With HSE06@PBE, we obtain for trigonal Mg2SnZn3S3Se3 (space group P31m, trigonal) a computed energy band gap of 1.4 eV. With DFT (PBEsol), we obtain for monoclinic Ge2SnN4 (space group Pm, monoclinic) a mass per unit volume of 5.581 g/cc, a mean nearest-neighbour distance of 1.867 Å, an a-axis lattice constant of 8.223 Å, a cell length b of 3.192 Å, a unit-cell parameter c of 8.249 Å and a cell angle beta (conventional cell) of 118.4 °. Calculations on the (001) surface of monoclinic ordered W0.6Mo0.4 (space group C2/m, monoclinic) (14.9 Å film) with rev-vdW-DF2 yield a WF of 4.1 eV. Calculations on Zr2Ir (space group I4/mcm) with PET-MAD-S 1.6 (machine-learned potential) yield an average volume per atom of 20 Å^3/atom. Calculations on the (110) surface of tetragonal zircon bismuth vanadate (space group I4_1/amd, tetragonal) (7.8 Å film) with vdW-DF yield an electron affinity (EA) of 5.2 eV. Calculations on the (11-20) surface of trigonal ordered Cd0.5Mg0.5Te (space group P3m1, trigonal) (4.6 Å film) with DFT (PBEsol) yield an electron affinity (EA) of 3.2 eV. Calculations on the (110) surface of R-niobium pentoxide (space group C2/m, monoclinic) (3.7 Å film) with LAK yield an electron affinity (EA) of 4.1 eV. In experiments on Nb2O5 (phase not stated), the electron affinity is 4.25 eV (from conduction band minimum versus vacuum). Calculations on cubic Li4Ag8Zn3Ga (space group Pm-3m, cubic) with DFT (PBEsol) yield an average volume per atom of 15 Å^3/atom. Calculations on orthorhombic Hf2GaSi (space group Pmn2_1, orthorhombic) with DFT (PBE) (remark: doubtful: it includes the strain energy of another functional's geometry) yield a formation energy per atom of -0.6 eV per atom. With DFT (PBEsol), we obtain for an I-for-Te substitution in a sheet of tungsten ditelluride (WTe2) (under +2% of biaxial strain in its plane, 7.14% I) (remark: doubtful) a WF of 3.6 eV. With PBE+D3(BJ), we obtain for the (110) surface of CaGeN2 (space group I-42d) (7.7 Å film) a computed energy band gap of 1.8 eV. With hybrid DFT (HSE06), we obtain for the (110) surface of zinc-blende indium antimonide (space group F-43m, cubic) (6.9 Å film) an electron affinity (EA) of 4.2 eV. In the lab, it shows an electron affinity of 4.59 eV (single crystal, (110) face, photoelectric threshold minus gap).